| formula | system | functional | remark | result |
|---|---|---|---|---|
| bare TiN(100) surface | reaction Mo(CO)6 → Mo(CO)5* + CO* at a full inhibitor layer of 1,2,4-triazole (bound by triazole → C2H2N3* + ½ H2; 5.6 per nm²), 1.78 nm² slab cell, gas phase at 10 Pa | transition-state theory on rev-vdW-DF2//r²SCAN+rVV10 | not checked against measurements; from a constrained structure, not a true saddle; its electronic state is in doubt; with estimated vibrations | log10 of the rate constant of the reaction from the adsorbed state in s⁻¹ (250 °C) -34.0 |
| NH2/H-terminated Si(100)-(2×1) (one of each per dimer, all NH2 on the same side of the dimer row) | reaction Mo(CO)6 → MoC6O6(NH2)* (in which the surface's Si-N bond parts, with what it took from the surface in brackets), 1.18 nm² slab cell, gas phase at 10 Pa | transition-state theory on rev-vdW-DF2//r²SCAN+rVV10 | this method missed its lab check on sticking probabilities; with estimated vibrations | log10 of the rate constant of the reaction from the adsorbed state in s⁻¹ (250 °C) 0.6 |
| a-HfO2 with an OH site density of 6.7 sites/nm² | reaction O-H* + acetone → O-(acetone·H)*, slab cell with a surface area of 1.19 nm² | optB88-vdW//r²SCAN+rVV10 | r2SCAN+rVV10 missed its lab check on barriers; a lower path may exist; one patch of a glass that a learned potential made | activation barrier (from the adsorbed state) 0.99 eV; transition-state energy (relative to the separated reactants) -0.09 eV |
| clean Cu(100) surface | reaction Ru(tmm)(CO)3 → C7H5O3Ru* + H* (by C-H scission; Ru(tmm)(CO)3 = tricarbonyl(trimethylenemethane)ruthenium), slab cell with a surface area of 1.01 nm² | r²SCAN+rVV10 | not checked against measurements | reaction energy (from the separated reactants to the adsorbed products) -0.92 eV |
| a-Al2O3 with an OH site density of 7.2 sites/nm² | reaction C10H23OSi* + H2 → C10H24OSi + H* at a full inhibitor layer of (dimethylamino)dimethyl(octyl)silane (bound by SiMe2(nOct)(NMe2) + H* → SiC10H23* + C2H7N; 2.7 per nm²), slab cell with a surface area of 1.11 nm² | r²SCAN+rVV10 | crowded by its periodic images; one patch of a glass that a learned potential made; the slab has a lower form | Bader charge of the reacting Al atom at the transition state 2.58 e; Bader charge of the reacting O atom at the transition state -1.54 e |
| clean Pt(111) surface | H2 adsorbed on a full inhibitor layer of trimethoxy(propyl)silane (bound by Si(nPr)(OMe)3 → SiC6H15O3* + ½ H2; 1.8 per nm²), slab cell with a surface area of 1.67 nm² | r²SCAN+rVV10 | - | shortest distance from the molecule's H to the surface's H 2.17 Å; net Bader charge of the adsorbed molecule -0.01 e |
| bare W(110) | MoCl5 adsorbed on a full inhibitor layer of aniline (bound by aniline → C6H6N* + ½ H2; 2.7 per nm²), less one molecule per cell,, 1.48 nm² cell | optB88-vdW//r²SCAN+rVV10 | not checked against measurements | molecular adsorption energy (negative if bound) -4.56 eV |
| OH-terminated wurtzite ZnO(0001) with a bridging hydroxyl density of 5.6 nm⁻² | reaction HfCl4 → HfCl3* + Cl* at a full inhibitor layer of butanethiol (bound by BuSH + OH* → C4H9S* + H2O; 5.5 per nm²), less one molecule per cell,, 1.44 nm² slab cell, gas phase at 10 Pa | transition-state theory on rev-vdW-DF2//r²SCAN+rVV10 | not checked against measurements; from a constrained structure, not a true saddle; the polar slab has an unscreened field; the top may be a constrained point on the way into the layer; the top of the way in, as none of the reaction's own was located; with estimated vibrations | log10 of the rate constant of the reaction from the adsorbed state in s⁻¹ (250 °C) 2.3 |
| Ge(100)-(2×1), with one H on each dimer atom | reaction AsH3 → AsH2* + H*, 1.28 nm² cell | rev-vdW-DF2//r²SCAN+rVV10 | r2SCAN+rVV10 missed its lab check on barriers | activation barrier (from the adsorbed state) 1.83 eV; transition-state energy (relative to the separated reactants) 1.64 eV |
| clean Co(0001) surface | reaction HfCl4 → HfCl3* + Cl* at a full inhibitor layer of trimethoxy(propyl)silane (bound by Si(nPr)(OMe)3 → SiC6H15O3* + ½ H2; 1.4 per nm²), less one molecule per cell,, slab cell with a surface area of 1.47 nm² | r²SCAN+rVV10 | not checked against measurements | reaction energy (from the separated reactants to the adsorbed products) -2.32 eV |
| clean Mo(110) surface | reaction [C6H13S]* + MoCl5 → Cl* + [C6H13S]MoCl4* at a full inhibitor layer of hexanethiol (bound by HexSH → C6H13S* + ½ H2; 5.9 per nm²), less one molecule per cell,, slab cell with a surface area of 1.54 nm² | rev-vdW-DF2//r²SCAN+rVV10 | not checked against measurements; the reference layer relaxed to a lower form; the top may be a constrained point on the way into the layer | transition-state energy (relative to the separated reactants) -0.28 eV |
| distorted cubic TaN(100), bare | reaction butanal → C4H7O* + H* (by C-H scission, with the H going to the surface's N), slab cell with a surface area of 1.54 nm² | r²SCAN+rVV10 | this method missed its lab check on barriers; its electronic state is in doubt; the ideal slab's distortion is peculiar to this cell | transition-state energy (relative to the separated reactants) -1.70 eV |